{"compound": "Al2C", "space_group": "#164", "system": "Sn dopant on an Al site, 1 in 18", "method": "r²SCAN", "a-axis lattice constant [Å]": 3.093, "lattice parameter c [Å]": 4.524, "avg. dopant–NN distance (3 neighbors) [Å]": 2.239, "relative change in volume per atom [%]": 1.973}
{"compound": "indium sulphide", "space_group": "#1", "system": "Te dopant on a S site (site 2 of 3), 1 in 21", "method": "rVV10", "a-axis lattice constant [Å]": 3.878, "b-axis lattice constant [Å]": 3.933, "lattice parameter c [Å]": 9.321, "avg. dopant–NN distance (3 neighbors) [Å]": 2.938, "relative change in volume per atom [%]": 1.754}